First-principles data

- La2AgGa in Fm-3m: r2SCAN+rVV10 electronic DOS in a window of about ±0.2 eV centered on the Fermi energy 0.898 states/eV per atom, ⟨v<sub>F</sub>⟩ 2.576 10⁵ m/s
- Ge<sub>2</sub>IrLaMg in I-4m2, +2.4% strain applied along the [001] axis: HSE06 electronic DOS in a window of about ±0.2 eV centered on the Fermi energy 0.313 states/eV per atom, E(ε) − E(0) 5.315 meV/atom, applied uniaxial stress (σ > 0 for tension) 3.527 GPa
- Au<sub>4</sub>Bi<sub>2</sub>Ca in R-3m: HSE06 electronic DOS in a window of about ±0.2 eV centered on the Fermi energy 0.273 states/eV per atom
- Fe<sub>3</sub>Pt in P4/mmm: WC electronic DOS in a window of about ±0.2 eV centered on the Fermi energy 0.961 states/eV per atom, spin polarisation of the electronic states near the Fermi level -58.15 %, largest atomic spin magnetic moment 2.795 Bohr magnetons [observed: Fe3Pt (Cu3Au type, Pm-3m): ordered moment = 2.7 μB (for Fe, 4.2 K, atomically ordered)]
- Pd<sub>2</sub>Ru<sub>3</sub>Ta<sub>3</sub> in Pmmm, (100) in-plane biaxial strain of -1.5%: TPSS electronic DOS in a window of about ±0.2 eV centered on the Fermi energy 0.734 states/eV per atom
- Ga<sub>3</sub>Ir<sub>2</sub>Mg<sub>2</sub> in C2/m, (001) in-plane biaxial strain of +1.2%: mBEEF electronic DOS in a window of about ±0.2 eV centered on the Fermi energy 0.381 states/eV per atom
- Cl<sub>4</sub>Cs<sub>2</sub>I<sub>2</sub>Nb in I4/mmm: LDA electronic DOS in a window of about ±0.2 eV centered on the Fermi energy 0.994 states/eV per atom
- Au<sub>4</sub>Mg<sub>3</sub>Ta in P4/mmm, with the lattice vectors of Mg<sub>3</sub>HfAu<sub>4</sub>: HSE06 electronic DOS in a window of about ±0.2 eV centered on the Fermi energy 0.387 states/eV per atom, Hill shear modulus 34.19 GPa, polycrystalline Young's modulus (Hill) 90.47 GPa, elastic tensor component C<sub>11</sub> 100.3 GPa, elastic tensor component C<sub>12</sub> 76.51 GPa, elastic tensor component C<sub>13</sub> 74.51 GPa
- CoNi<sub>2</sub>PtSi<sub>4</sub> in I4mm: HISS electronic DOS in a window of about ±0.2 eV centered on the Fermi energy 0.172 states/eV per atom
- Pt3Ni3Ge4 in Cm, at 5 GPa: PBEsol electronic DOS in a window of about ±0.2 eV centered on the Fermi energy 0.410 states/eV per atom
- Li<sub>2</sub>Ni<sub>5</sub>Sn in I4/mmm: optB88-vdW electronic DOS in a window of about ±0.2 eV centered on the Fermi energy 0.520 states/eV per atom
- InV<sub>3</sub> in P4/mmm: r2SCAN electronic DOS in a window of about ±0.2 eV centered on the Fermi energy 0.656 states/eV per atom, ⟨v<sub>F</sub>⟩ 2.769 10⁵ m/s, Hill shear modulus 74.95 GPa, polycrystalline Young's modulus (Hill) 193.1 GPa, elastic tensor component C<sub>11</sub> 259.5 GPa, elastic tensor component C<sub>12</sub> 99.31 GPa